First-principles data

r²SCAN+rVV10 gives a slab model of the monoclinic Hf0.5Zr0.5O2 (110) surface (P21/c, free-standing, 6 cation layers) (Hf and Zr ordered on alternating planes, unpassivated) (remark: not checked against measurements) a mean cation q_Bader (cation layer 1 from the surface, two-face average) of 2.58 e, a mean cation q_Bader (cation layer 2 from the surface, two-face average) of 2.64 e and a mean cation q_Bader (cation layer 3 from the surface, two-face average) of 2.66 e.